Simulation summary

1. Cd3Sb2 in Pn-3m: PET-OMat-S (machine-learned potential) bulk modulus 40 GPa
2. BaPbRu2O6 in I-42m: GGA-PBE density 8.209 g/cm³, mean distance to the nearest neighbour 2.152 Å, lattice constant a 5.663 Å, lattice constant c 8.108 Å, mean distance from the Ba site to its 12 nearest neighbours 2.851 Å
3. NbCrS₄ in P-6m2, hexagonal: rVV10 (remark: doubtful) lattice constant a 3.240 Å, lattice constant c 12.12 Å, density 4.118 g/cm³, mean distance to the nearest neighbour 2.416 Å, shortest distance from Nb to its first shell of neighbours 2.474 Å, longest distance from Nb to its first shell of neighbours 2.474 Å
4. Sc2GeTiO7 in Cm, on the lattice of Sc2GeSiO7: HSEsol theoretical smallest direct gap 6.223 eV
5. Cd3S2Se in P3m1, -0.75% biaxial strain in the (0001) plane: PET-OMAD-S (machine-learned potential) volume 25.6 Å³/atom
6. Pt2ZrTiS8, sheet: rVV10 (remark: doubtful) mean electron mass 0.46 m_e
7. La₂BeSb₂Te in P-6m2, hexagonal, external pressure of 6 GPa: r²SCAN+SOC theoretical band gap 0.27 eV
8. ordered Ta₀.₅Nb₀.₅Co₂ in R-3m, rhombohedral: PET-OMat-S (machine-learned potential) bulk modulus 210 GPa